compound; symmetry; functional; calculated band gap [eV]
NaY(PO4)F; C2/m; HSE06; 7.5
YZn10Al2; Fmmm; r2SCAN; 0.0
InSiSe3; P-31m; GW (G0W0@r2SCAN); 2.2
AgBiBr4; P2/m; HSE06; 2.4